Simulation summary

Crystal  System  Method  Remark  Result
amorphous InGaZnO4 with a low mass density of 5.24 g cm⁻³  Zn atom (bonded to 4 O; 2.74 Å from the defect) at interstitial H (charge +1; as a hydroxyl; nearest metals Zn at 2.4 Å, Zn at 2.4 Å, Zn at 2.7 Å, In at 2.8 Å and Ga at 2.9 Å)  r²SCAN  such values missed their lab check; a learned potential made the glass; includes a lasting rearrangement of the glass  quadrupole coupling C_Q of ⁶⁷Zn -22.3 MHz; field-gradient asymmetry η 0.66
amorphous ternary oxide containing gallium and zinc in a mole ratio of 2 to 1  Zn atom (bonded to 4 O; 3.64 Å from the defect) at interstitial H (charge -1; as H on metal; nearest metals Ga at 1.5 Å, Ga at 2.6 Å, Ga at 2.8 Å, Ga at 3.1 Å and Zn at 3.1 Å)  r²SCAN  such values missed their lab check; a learned potential made the glass; usually not the lowest form at this charge; includes a lasting rearrangement of the glass  quadrupole coupling C_Q of ⁶⁷Zn 11.5 MHz; field-gradient asymmetry η 0.28
amorphous ternary oxide containing gallium and zinc in a mole ratio of 1 to 1  Zn atom (bonded to 4 O; 2.69 Å from the defect) at interstitial H (charge +1; as a hydroxyl; nearest metals Ga at 2.4 Å, Zn at 2.7 Å, Ga at 2.8 Å, Zn at 2.8 Å and Ga at 3.4 Å)  r²SCAN  such values missed their lab check; a learned potential made the glass; the sign means little, as η is near 1  quadrupole coupling C_Q of ⁶⁷Zn -25.9 MHz; field-gradient asymmetry η 0.98
amorphous ternary oxide containing indium and zinc in a mole ratio of 2 to 1  Zn atom (bonded to 5 O; 3.46 Å from the defect) at interstitial H (charge -1; as H on metal; nearest metals In at 1.9 Å, In at 2.0 Å, In at 2.2 Å, In at 3.0 Å and Zn at 3.3 Å)  HSE06 on r²SCAN geometries  such values missed their lab check; a learned potential made the glass; usually not the lowest form at this charge; includes a lasting rearrangement of the glass  quadrupole coupling C_Q of ⁶⁷Zn 9.9 MHz
amorphous ternary oxide containing indium and zinc in a mole ratio of 1 to 2  Zn atom (bonded to 5 O at 2.09 to 2.27 Å), defect-free, melt-quenched sample 5  LAK on r²SCAN geometries  such values missed their lab check; a learned potential made the glass  quadrupole coupling C_Q of ⁶⁷Zn 19.5 MHz
amorphous ternary oxide containing gallium and zinc in a mole ratio of 1 to 5  Zn atom (with a share of the trapped electrons; neighbours O at 1.99, 2.03 and 2.13 Å; nearest metal Ga at 2.47 Å; 2.48 Å from the defect) at interstitial H (charge -1; as a hydroxyl; nearest metals Zn at 2.4 Å, Ga at 2.4 Å, Zn at 2.5 Å, Zn at 2.7 Å and Zn at 2.7 Å)  r²SCAN  such values missed their lab check; a learned potential made the glass; metals trap two of the electrons, and in HSE06 such forms are almost never as stable as charge +1; includes a lasting rearrangement of the glass  quadrupole coupling C_Q of ⁶⁷Zn -21.4 MHz; field-gradient asymmetry η 0.53
amorphous In-Ga-Zn oxide (In:Ga:Zn = 2:3:1)  Zn atom (bonded to 4 O; to 5 O without the defect; 3.56 Å from the defect) at interstitial H (charge -1; as H on metal; nearest metals Zn at 1.6 Å, Ga at 1.7 Å, Ga at 3.2 Å, Ga at 3.5 Å and Zn at 3.6 Å)  HSE06 on r²SCAN geometries  such values missed their lab check; a learned potential made the glass; usually not the lowest form at this charge  quadrupole coupling C_Q of ⁶⁷Zn 26.4 MHz
amorphous In-Zn oxide (In:Zn = 1:1)  Zn atom (bonded to 4 O at 1.92 to 2.10 Å), defect-free, quenched sample 5  LAK on r²SCAN geometries  such values missed their lab check; a learned potential made the glass  quadrupole coupling C_Q of ⁶⁷Zn 19.0 MHz